{"formula": "Cs2GeCl6 (cesium hexachlorogermanate)", "sg": "Fm-3m", "case": "neutral missing Ge atom (v_Ge), supercell of 36 atoms", "xc": "optB86b-vdW", "calculated largest energy gap near the Fermi level [eV]": 0.652, "calculated HOMO-LUMO gap [eV]": 0.652}
{"formula": "HfSeS", "sg": "Cm", "xc": "MS2", "remark": "doubtful: it includes the strain energy of another functional's geometry", "formation energy from the elements [eV/atom]": -1.5}
{"formula": "SrAl4", "sg": "I4/mmm", "case": "Ba dopant on a Sr site (Ba_Sr), 1/5 substitution", "xc": "GGA-PBEsol", "ΔE_sub [eV]": -0.1}
{"formula": "CuAu-ordered AlInAs2", "sg": "P-4m2", "case": "Ga substituting for In, 1 in 8", "xc": "optB88-vdW", "remark": "doubtful: it includes the strain energy of another functional's geometry", "ΔE_sub [eV]": -0.2}
{"formula": "ScInSi2O7", "sg": "C2", "case": "neutral interstitial In (In_i), 33-atom supercell, referenced to the pure elements", "xc": "GGA-PBEsol", "energy of formation [eV]": 4.3}
{"formula": "BaCdAsF(100) slab", "sg": "P4/nmm", "case": "4.4-Å-thick slab", "xc": "rSCAN", "remark": "doubtful: it includes the strain energy of another functional's geometry", "surface energy σ [J m-2]": 0.6}
{"formula": "NbW2Mo", "sg": "Cmm2", "case": "(010) surface, 6.7 Å film", "xc": "r²SCAN", "remark": "doubtful: it includes the strain energy of another functional's geometry", "surface energy σ [J m-2]": 3.2}
{"formula": "ScGaYAlN4", "sg": "Pm", "xc": "GGA-PBEsol", "electron band mass [m0]": 0.31}
{"formula": "W2MoSi6", "sg": "Fmmm", "xc": "PET-OMat-S (machine-learned potential)", "lowest optical phonon frequency at Γ (imaginary shown as negative) [cm-1]": 137.6}
{"formula": "Be12Ti", "sg": "C2/m", "case": "neutral Be vacancy (12-fold site), 26-atom cell", "xc": "r2SCAN+rVV10", "mean density of states in a window of roughly ±0.4 eV centred on EF [states/eV per atom]": 0.209}
{"formula": "Ti4VN5(001) slab", "sg": "Immm", "case": "14.8-Å-thick slab", "xc": "r²SCAN", "surface energy σ [J m-2]": 2.9}
{"formula": "Ge2SnN4", "sg": "I-42d", "xc": "PET-MAD-S 1.6 (machine-learned potential)", "elastic Debye temperature θD [K]": 527.9}